MFM capacitor at V = 0 (film: Pca21 HfO$_{2}$ (001), both electrodes: TaN (111) with N termination), t$_{FE}$ = 8 cation layers, B1-TaN strained to the FE lattice, abrupt monodomain model, P vs. cubic fluorite by PBEsol with a finer k-mesh on r2SCAN+rVV10 geometries (remark: the same calculation in r2SCAN+rVV10 missed its lab check; an electrode reconstructed; includes any change in the interface's bonding) => Φ$_{n}$(P away from electrode) − Φ$_{n}$(P toward electrode) -1.41 eV
Al(CH$_{3}$CH(CH$_{2}$)CH$_{3}$)2(acac)/RhAl(110) (Al/Rh-terminated), acac: acetylacetonate by r2SCAN+rVV10//rev-vdW-DF2 (remark: the same calculation in rev-vdW-DF2 missed its lab check on binding energies) => harmonic ΔG$_{ads}$ at 200 °C, 10 Pa -0.48 eV, harmonic ΔG$_{ads}$ at 300 °C, 10 Pa -0.12 eV, harmonic ΔG$_{ads}$ at 400 °C, 10 Pa 0.24 eV
zincblende Si$_{0.5}$Ge$_{0.5}$ (space group F-43m), iron interstitial, ordered alloy, total magnetic moment 3 μB for q = +1 and 2 μB for q = 0 by HISS (remark: such values missed their lab check) => vertical emission energy for radiative capture of an electron by the defect in charge state +1 0.10 eV, vertical excitation energy from the defect level to the CBM, initial charge state 0 0.39 eV, photon energy of vertical emission on hole capture at charge 0, if radiative 0.96 eV, vertical absorption energy for exciting a valence band electron to the defect at charge +1 1.25 eV
gas-phase dissociation Ru(acac)2(CO)2 → Ru(acac)(CO)2 + acac, acac: acetylacetonato by B2GP-PLYP-D3(BJ)//ωB97X-D3(BJ) (remark: not checked against measurements) => bond strength (BDE, 0 K) 3.24 eV
LaF$_{3}$(0001), reaction La(CH3COO)3* → La vacancy + La(CH3COO)3(g) at a top La atom (originally bonded to 9 F), surface unit cell of 1.33 nm² by RPBE//r2SCAN+rVV10 (remark: not checked against measurements) => desorption energy (E$_{des}$) of the etch product 2.13 eV
Mg in place of one Al atom in the top plane of the Al-terminated Al3Ta(110) surface by rev-vdW-DF2 (remark: this method missed its lab check on pure metals) => formation energy of substitutional Mg on the Al site (referenced to the elemental solids) 0.26 eV, segregation energy ΔE$_{seg}$ referenced to a like site 5.3 Å beneath the surface (negative values favour this site) -0.69 eV
CHCHCHO* → CHCHCH* + O* on Cu(111) by harmonic transition-state theory on rev-vdW-DF2 (remark: this method missed its lab check on barriers) => log10 of the forward rate coefficient in s⁻¹ at 200 °C -3.4, log10 of the forward rate coefficient in s⁻¹ at 300 °C -0.6, log10 of the forward rate coefficient in s⁻¹ at 400 °C 1.3, log10 of the reverse rate constant in s⁻¹ at 300 °C, per site at unit coverages 5.4
initially clean Al(100) after adsorption of 0.8 H atoms per nm², removal of one surface atom as Al(g), surface unit cell of 1.27 nm² by RPBE//r2SCAN+rVV10 (remark: not checked against measurements; an upper bound) => lowest removal energy found among the sites, with any ligands supplied by the surface 3.54 eV
Y vacancy on Al-terminated D019 Al3Y(10-11), lowest-energy termination, no surface reconstruction by RPBE (remark: the same calculation in r2SCAN missed its lab check on pure metals' adatoms; its lowest form is Al vacancy plus Al on Y's site; a lower path may exist; this ideal face wouldn't be stable in equilibrium) => energy barrier to migration at right angles to [010] 3.42 eV, effective diffusion barrier across [010], formation energy plus migration barrier, stoichiometric crystal at 300 °C 3.84 eV, migration barrier across [010] relative to the lowest metastable state on the path 3.00 eV
reduced-density amorphous InGaZnO$_{4}$ (ρ = 4.75 g cm⁻³), Ga atom (bonded to 4 O; 3.99 Å from the defect) at an O vacancy (charge +2; the missing O was bonded to 3 In and 1 Ga; nearest metals In at 2.4 Å, In at 2.6 Å, Ga at 2.7 Å, In at 3.0 Å and Zn at 3.6 Å) by DFT-r2SCAN (remark: such values missed their lab check; a learned potential made the glass; the structure isn't a minimum in HSE06; includes a lasting rearrangement of the glass) => ⁷¹Ga QCC (C_Q) -25.0 MHz, asymmetry η$_{Q}$ of the quadrupole coupling tensor 0.65
layered hexagonal (held flat) AlN with Ca on 8.33% of the cation sites and O on 8.33% of the anion sites, stress-free, one quasi-random Al44Ca4N44O4 cell by DFT (LDA) (remark: not checked against measurements) => a 3.316 angstrom, unit-cell edge c 4.194 angstrom
rupture of the Si–O bond of Si(OH)$_{2}$F-OSi(OH)$_{3}$ (a molecular model of SiO$_{2}$) by H$_{2}$PO$_{4}$⁻-assisted water attack in aqueous medium, 3 additional explicit water molecules, 1 M etchant, associative mechanism by ωB97M-V/C-PCM//B3LYP-D4 (remark: this method missed its lab check; in ωB97M-V/SMD it lies below a neighboring minimum, so is no barrier from that side) => G(TS2, 2 H transfers) − G(separated reactants) at 25 °C 18.0 kJ/mol, TS4 Gibbs energy ΔG referenced to the separate reactants at 25 °C (Si–O bond rupture) 28.3 kJ/mol
reaction Ru(acac)3(g) + 3/2 H2(g) → Ru(s) + 6 C2H4(g) + 3 CO2(g), acac: acetylacetonate by rev-vdW-DF2 (remark: this method missed its lab check, putting depositions too far uphill) => electronic energy change of the reaction, ΔE 3.01 eV, Gibbs reaction energy at 200 °C, all gases at 1 bar each -2.26 eV, Gibbs reaction energy at 300 °C, all gases at 1 bar each -3.30 eV, Gibbs reaction energy at 400 °C, all gases at 1 bar each -4.31 eV
bare α-quartz SiO2(0001), closed by siloxane bridges, etch step (*O)4Si + HF(g) + HF(g) → (*O)3SiF + *OH + HF(g) (HF breaking the Si-O back bond, with a second HF as the proton's relay), 1.44 nm² supercell by RPBE//r2SCAN+rVV10 (remark: not checked against measurements) => co-adsorption energy of the two reactant molecules (negative if bound) -0.18 eV, E$_{rxn}$ (non-interacting products minus non-interacting reactants) -0.85 eV, ΔE (separated reactants → adsorbed products) 0.19 eV
a-InGaZnO (In:Ga:Zn = 1:1:2), O atom (neighbours Zn at 2.03 Å (which has 3 O), In at 2.11 Å (4 O), In at 2.19 Å (6 O), In at 2.25 Å (6 O); 2.56 Å from the defect) at interstitial H (charge -1; as H on metal; nearest metals Zn at 1.7 Å, In at 2.0 Å, Zn at 2.5 Å, Ga at 3.1 Å and Zn at 3.1 Å) by HSE06 on r2SCAN geometries (remark: such values missed their lab check; a learned potential made the glass; usually not the lowest form at this charge) => nuclear quadrupole coupling constant C_Q of ¹⁷O 1.79 MHz, asymmetry η$_{Q}$ of the quadrupole coupling tensor 0.62
interstitial O at the asymmetric 52.2° grain boundary (3 -4 0)/(2 -11 10) (Σ75) in CsCl-type RuAl, site ranked 1 of 127 from the most stable by a learned potential, 0.75 solute atoms per nm² by DFT-r2SCAN (remark: not checked against measurements) => segregation energy (segregated site minus most favorable site in bulk RuAl) -1.89 eV
Cl–Tl pair (neutral atoms, isolated), lowest electronic state identified by scalar-relativistic r2SCAN => highest occupied molecular orbital energy at a separation of 2.2 Å -6.45 eV
gas-phase dissociative electron attachment e⁻ + TaCl4(dmae) → TaCl3(dmae) + Cl⁻, dmae: 2-dimethylaminoethoxo by PBE0-D3(BJ)//ωB97X-D3(BJ) (remark: not checked against measurements) => 0 K thermochemical limit for the reaction 0.40 eV
gas-phase dissociative ionization e⁻ + B(allyl)Me2 → BMe2⁺ + allyl + 2 e⁻ by r2SCAN-D4//ωB97X-D3(BJ) (remark: not checked against measurements) => 0 K thermochemical limit for the reaction 9.43 eV
F⁻ attack on the germanium model cluster Ge(OH)$_{3}$-GeH$_{3}$ with Ge–Ge bond rupture in aqueous solution, 3 additional explicit water molecules, 1 M etchant, associative mechanism by PBE0-D3(BJ)/SMD//B3LYP-D4 (remark: this method missed its lab check; ωB97M-V's barriers for Ge and SiGe are far above those from measured etch rates) => free energy of activation ΔG$_{act}$ (25 °C, max. rise from reactants or any prior minimum) 124.5 kJ/mol, decadic logarithm of the Eyring–Polanyi rate per bond in s⁻¹ at 25 °C with etchant at 1 mol dm⁻³ -9.0
mono-H-terminated Si(111), one H per top-layer Si, etch step (*Si)3SiH + H2O(g) → (*Si)2SiH(OH) + *SiH (H2O breaking the Si-Si back bond), surface unit cell of 1.15 nm² by transition-state theory on rev-vdW-DF2//r2SCAN+rVV10 (remark: r2SCAN+rVV10 missed its lab check on barriers) => log10 of the rate of passing over the activation barrier in s⁻¹ per available site, gas reactant at 1 Torr, 25 °C -24.1, log10 of the rate of passing over the activation barrier in s⁻¹ per available site, gas reactant at 1 Torr, 250 °C -12.7, log10 of the rate of passing over the activation barrier in s⁻¹ per available site, gas reactant at 1 Torr, 600 °C -6.5
ligand-exchange equilibrium [ReO$_{3}$F(H$_{2}$O)$_{2}$] + HF ⇌ [ReO$_{2}$F$_{2}$(OH)(H$_{2}$O)] + H$_{2}$O in water by PBE0-D3(BJ)/SMD//B3LYP-D4 with no outer waters (remark: not checked against measurements, and ωB97M-V/SMD's mean absolute error on binding constants is 8.1 log units) => log10(K$_{eq}$) at T = 25 °C -2.4
free-standing TiO$_{2}$(001) thin film (rutile, P42/mnm, 10 cation layers), 2×2 surface unit cell, area 84 Å², HCl adsorbed on both sides, 4 on each by r2SCAN on r2SCAN+rVV10 geometries (remark: not checked against measurements; these methods wrongly put other TiO2 phases below rutile) => energy above the bulk rutile polymorph (P42/mnm) plus free HCl at 0 K 50.2 meV per cation
interstitial B at the coincidence interface of Si-terminated CoSi2(111) with β-Si3N4(0001), 0.49 nm² of interface per solute atom, surface cell ratio 4:1, relative rotation 0°, residual Si$_{3}$N$_{4}$ strain -1.2% / -1.2% by DFT-r2SCAN (remark: not checked against measurements; an idealized interface, with no sites tried inside the Si3N4) => energy of the solute at its most stable segregation site minus that at an interstitial site in bulk CoSi$_{2}$ -1.32 eV
amorphous HfO2 on amorphous InGaZnO4, O atom (bonded to 2 Zn at 1.85 to 1.89 Å and 1 In at 2.01 Å; 2.8 Å from the defect's centre; 0.2 Å into the amorphous InGaZnO4 from the interface) at an O vacancy with added F (charge +1; 2.6 Å into the amorphous InGaZnO4 from the interface) in a stack by r2SCAN ΔSCF on HSE06 geometries (remark: atoms' shifts narrowly missed their lab check; one small model of the interface; includes a wider rearrangement of the stack) => change in the same atom's O 1s binding energy on introducing the defect 0.51 eV
polar orthorhombic (Pca21) ZrO$_{2}$ with Ba on 3.12% of the cation sites and Ta on 6.25% of the cation sites, fully relaxed, one Zr$_{29}$Ta$_{2}$BaO$_{64}$ special quasirandom structure (SQS), single-domain, x_1 along the long axis and x_3 along P, with P referenced to fluorite by DFT (LDA) (remark: not checked against measurements) => 33 component of the piezoelectric strain tensor d -4.0 pm/V, 31 component of the piezoelectric strain tensor d -1.4 pm/V, 32 component of the piezoelectric strain tensor d -2.8 pm/V, 15 component of the piezoelectric strain tensor d -1.8 pm/V, 24 component of the piezoelectric strain tensor d 10.2 pm/V, effective piezoelectric coefficient d33,f of a clamped film along c -5.51 pm/V
reaction H2* + Cl* → HCl* + H* on Al-terminated γ-TiAl(110) by r2SCAN+rVV10//rev-vdW-DF2 (remark: the same calculation in rev-vdW-DF2 missed its lab check; a lower path, on which other bonds change too, may exist; the slab's lower magnetic state isn't used) => activation barrier from reactants adsorbed at infinite separation 1.53 eV
interstitial H in amorphous In-Zn-O with an In/Zn atomic ratio of 1/1, charge -1, hydroxyl O bonded to In at 2.19 and 2.22 Å, next O at 1.99 Å from H by DFT-r2SCAN (remark: a learned potential made the glass; this method's wavenumbers just missed their lab check) => harmonic O-H stretching frequency 3553 cm-1, d(O–H) 0.974 angstrom, Bader charge on H 0.58 e
molybdenite (molybdenum(IV) sulfide) (space group P6$_{3}$/mmc), carbon on the sulfur site, polytype 2H, measured unit-cell dimensions, charge q = 0 by DFT-r2SCAN (remark: such values missed their lab check, which had only other elements) => initial-state E$_{B}$(defective) − E$_{B}$(pristine) for Mo 3d, averaged over 3 atoms 2.0 Å from the defect center -0.18 eV, initial-state S 2p core-level shift ΔE$_{B}$ with respect to the perfect crystal for the atom at 2.5 Å from the defect centre 0.07 eV, initial-state E$_{B}$(defective) − E$_{B}$(pristine) for S 2p, averaged over 6 atoms 3.2 Å from the defect center -0.03 eV, initial-state E$_{B}$(defective) − E$_{B}$(pristine) for Mo 3d, averaged over 3 atoms 3.8 Å from the defect center -0.05 eV, initial-state E$_{B}$(defective) − E$_{B}$(pristine) for S 2p, averaged over 6 atoms 4.0 Å from the defect center -0.06 eV
the (10-14) twin boundary in WC-type WC by r2SCAN + Landauer transport (remark: this method missed its lab check on pure metals' clean boundaries) => RA product 9.13 fΩ m², electron reflection coefficient R (mean) 68.6 %, area-normalized Landauer conductance 0.07515 ×10¹⁵ S/m²
α-trisilicon tetranitride, palladium interstitial by DFT-r2SCAN (remark: this charge state isn't settled) => Bader charge on Pd for defect charge state q = +2 0.77 e
a free-standing (001) film of 6 cation layers cut from polar orthorhombic (Pca21) HfO2, polar axis c, with 2 HCl taken up on each face per 26 Å² cell, faces named by its polarization as cut by LDA on r2SCAN+rVV10 geometries (remark: not checked against measurements; the film left that phase as it relaxed, and what it became depends on the search; sensitive to the arrangement of H) => E$_{vac}$(P+ face) − E$_{vac}$(P− face) -0.01 eV